DFT results

We ran r2SCAN+rVV10 on atomic H adsorbed on Ge(100)-(2×1), with one H on each dimer atom (coverage 0.78 per nm²) (remark: at best metastable, as a reacted form is lower in r2SCAN+rVV10; a bond of the surface opens) and found that its shortest H(adsorbate)-Ge(surface) bond length is 1.54 angstrom.